Within HSE06 hybrid DFT, Cr adatom on free-standing monolayer 2H-MoTe2 (remark: the same atoms are lower as another defect; the spin is unsure; such sites, shapes and spins missed their lab check) is found to have a M_tot (spin only, q = 0) of 6 μB.
a Si vacancy near the interface of SiO2 on 4H-SiC(11-20) (0.7 Å into the 4H-SiC from interface 2, at a site bonded to 3 C + 1 O) was studied in HSE06 hybrid DFT (remark: one site in one model; the defect moves or rebonds away from this site), where its net spin polarization N↑ − N↓ in charge state 0 equals 0.00 μB and its closest O···C approach across the vacancy at charge state 0 equals 1.34 Å.
an N atom with a dangling bond and two back bonds to Si near the boundary between nitridated SiO2 and the (001) Si substrate (depth in a-SiO2 = 2.0 Å, relative to interface 2) was studied in HSE06 hybrid DFT (remark: one site in one model), where its net spin polarization N↑ − N↓ in charge state -1 equals 0.00 μB, its N–Si bond length, the shortest bond of the N atom, in charge state -1 equals 1.624 Å and its intrinsic atomic orbital charge, N atom, q = -1 equals -1.23 e.
Within HSE06 hybrid DFT, the O_Se substitution with a neighbouring V_Se on the far side of free-standing 1L 2H-MoSe2 (remark: such sites, shapes and spins missed their lab check) is found to have a M_tot (spin only, q = -1) of 1 μB, a nearest-neighbor O–Mo distance in charge state -1 of 2.03 Å and a Bader partial charge on the O atom, cell charge -1 of -1.12 e.
Within HSE06 hybrid DFT, oxygen vacancy with incorporated fluorine near the interface between amorphous SiO2 and the amorphous InGaZnO4 beneath it (depth in a-SiO2 = 0.3 Å, relative to interface 1) (remark: one site in one model) is found to have a net spin polarization N↑ − N↓ in charge state +1 of 0.00 μB, a F–Si bond length, the shortest bond of the F atom, in charge state +1 of 1.652 Å and an intrinsic atomic orbital charge, F atom, q = +1 of -0.54 e.
Ga on As's site near the interface of pseudomorphic Al0.25Ga0.75As on GaAs(001) (at a depth of 4.9 Å in the Al0.25Ga0.75As from interface 1, with 1 Al + 3 Ga as nearest neighbors) was studied in HSE06 hybrid DFT (remark: one site in one model), where its net spin polarization N↑ − N↓ in charge state 0 equals 2 μB, its shortest bond length of the Ga atom, to Ga, charge state 0 equals 2.394 Å, its intrinsic atomic orbital charge, Ga atom, q = 0 equals -0.21 e and its Hirshfeld spin population of the most spin-polarized atom, Ga, charge state 0 equals 0.50 μB.
Within HSE06 hybrid DFT, vacant N site near the boundary between Al2O3 and GaN(0001) (1.5 Å into the GaN from interface 1 (Ga-face (0001) GaN against Al2O3), site bonded to 4 Ga) (remark: one site in one model) is found to have a net spin polarization N↑ − N↓ in charge state 0 of 1 μB, a shortest Ga···Ga separation across the vacancy, charge state 0 of 2.86 Å and a Hirshfeld spin population of the most spin-polarized atom, Ga, charge state 0 of 0.17 μB.
Within HSE06 hybrid DFT, a near-interface O vacancy with 2 N substituted for 2 O beside it, for amorphous Al2O3 on amorphous InGaZnO4 (depth in a-InGaZnO4 = 0.2 Å, relative to interface 1) (remark: one site in one model) is found to have a net spin polarization N↑ − N↓ in charge state 0 of 0.00 μB.
Within HSE06 hybrid DFT, an O vacancy with added 2 H near the interface of orthorhombic Hf0.5Zr0.5O2(100) on amorphous SiO2 (within orthorhombic-phase Hf0.5Zr0.5O2 at a distance of 0.7 Å from interface 1) (remark: one site in one model; the passivant doesn't stay bonded at the defect; its depth differs with its charge) is found to have a net spin polarization N↑ − N↓ in charge state +4 of 0.00 μB.
Within HSE06 hybrid DFT, Ga-site W with added H close to the a-Al2O3/a-InGa3Zn2O8 interface (depth in a-InGa3Zn2O8 = 6.3 Å, relative to interface 1) (remark: one site in one model) is found to have a net spin polarization N↑ − N↓ in charge state +4 of 0.00 μB.
interstitial H near the a-Al2O3/a-InGaZn4O7 interface (host a-Al2O3, depth from interface 1: 0.8 Å, bonded neighbors: 1 O at q = +1, 1 Ga at q = -1) was studied in HSE06 hybrid DFT (remark: one site in one model), where its net spin polarization N↑ − N↓ in charge state -1 equals 0.00 μB, its H–Ga bond length, the shortest bond of the H atom, in charge state -1 equals 1.539 Å and its intrinsic atomic orbital charge, H atom, q = -1 equals -0.18 e.
Within HSE06 hybrid DFT, Ta on W's site beside a vacancy of Se in free-standing monolayer 2H-WSe2 (remark: such sites, shapes and spins missed their lab check) is found to have a M_tot (spin only, q = -1) of 0.0 μB, a nearest-neighbor Ta–Se distance in charge state -1 of 2.55 Å and a Bader partial charge on the Ta atom, cell charge -1 of 1.52 e.